## Ba3Sr [Cmcm], (001) surface, 13.7 Å film
r2SCAN results
work function: 2.4 eV

## TaNb3C2 [Pmn21], (100) surface, 9.2 Å film
HSE06 results
work function: 3.2 eV

## MgW$_{4}$Ir$_{5}$ [P4/mmm], (1 1 0) slab, 5.9 Å film
HSE06 results
work function: 4.8 eV

## Sr$_{2}$Pt$_{3}$Zn$_{6}$ [P$\bar{6}$2m], (10$\bar{1}$0) slab, 6.7 Å film
r2SCAN+SOC results
work function: 3.2 eV

## Zr2RhAu6 [C2/m], (010) surface, 5.8 Å film
PBEsol results
work function: 4.6 eV

## Y$_{3}$Sc$_{7}$ [C2/m], (1 1 0) slab, 9.0 Å film
SG4 results
work function: 2.9 eV

## Ti$_{2}$IrSi$_{2}$ [C2/m], (0 1 0) slab, 3.9 Å film
HSE06 results
work function: 4.5 eV

## Ni$_{2}$SnSb [Pbcm], (1 0 0) slab, 7.9 Å film
HSE06 results
work function: 4.6 eV

## NbNiAs [Pnma], (0 0 1) slab, 7.2 Å film
r2SCAN results
work function: 3.9 eV

## AuCu$_{2}$Sn$_{4}$ [R$\bar{3}$m], (10$\bar{1}$1) slab, 11.2 Å film
PBEsol results
work function: 4.3 eV

## FeIr2Rh, (100) film, about 8 Å thick ({110} on the underlying tetragonal axes)
HSE06 results
remark: doubtful
work function: 4.7 eV

## Sc2InN3 [P4/nmm], (100) surface, 8.0 Å film
MS-B86bl results
work function: 3.3 eV

## VPt$_{2}$Pd$_{6}$ [Fmmm], (1 0 0) slab, 7.7 Å film
MS-PBEl results
work function: 4.8 eV

## Ni$_{3}$Al$_{2}$ [Fdd2], (1 0 0) slab, 6.3 Å film
r2SCAN results
remark: doubtful: the cells may differ in a second way, such as a distortion that only some of them made, so their differences needn't come from the stated change
work function: 4.8 eV

## CoNiSi$_{4}$ [Pmmn], (1 0 0) slab, 3.8 Å film
r2SCAN results
work function: 4.7 eV

## TiV$_{2}$ [I4/mmm], (1 1 0) slab, 10.7 Å film
HSEsol results
work function: 4.8 eV